According to PBE0-D3(BJ)//ωB97X-D3(BJ), the gas-phase dissociative electron attachment e⁻ + Ni(CO)2(PF3) → Ni(CO)2 + PF3⁻ (remark: not checked against measurements) has a thermochemical onset at 0 K of 1.53 eV.
At the ωB97M-V//ωB97X-D3(BJ) level, the gas-phase dissociative electron attachment e⁻ + WO(OMe)2 → W(OMe)2⁻ + O (remark: not checked against measurements) shows a thermochemical onset at 0 K of 7.23 eV.
At the ωB97M-V//ωB97X-D3(BJ) level, the gas-phase dissociative electron attachment e⁻ + TaO2Cl → TaO2⁻ + Cl (remark: not checked against measurements) shows a thermochemical onset at 0 K of 2.35 eV.
According to CCSD(T)//ωB97X-D3(BJ), dissociative ionization of gaseous GeCl3Br into GeCl2Br + Cl⁺ + 2 e⁻ by electron impact (remark: not checked against measurements) has a thermochemical onset at 0 K of 16.68 eV.
According to PBE0-D3(BJ)//ωB97X-D3(BJ), the electron-induced fragmentation of a free CF3OCH3 molecule into CF3 + OCH3⁺ + 2e⁻ with the ion in a rearranged structure (parent molecule: methyl trifluoromethyl ether) has a thermochemical onset at 0 K of 11.57 eV.
According to ωB97M-V//ωB97X-D3(BJ), the gas-phase dissociative ionization e⁻ + WO2F2 → WO2F + F⁺ + 2 e⁻ (remark: not checked against measurements) has a thermochemical onset at 0 K of 23.45 eV.
According to PBE0-D3(BJ)//ωB97X-D3(BJ), the gas-phase dissociative electron attachment e⁻ + W(vinyl)F5 → WF5⁻ + C2H3 (remark: not checked against measurements) has a thermochemical onset at 0 K of 0.14 eV.
According to PBE0-D3(BJ)//ωB97X-D3(BJ), the dipolar dissociation (DD) channel e⁻ + ScCl3(OH2) → Cl⁻ + [ScCl2(OH2)]⁺ + e⁻ (gas phase) (remark: not checked against measurements) has a thermochemical onset at 0 K of 7.91 eV.